DFT results

Sc3Pd2In4 (P-6) was studied in r²SCAN, where its mean atomic volume equals 20.4 Å³/atom.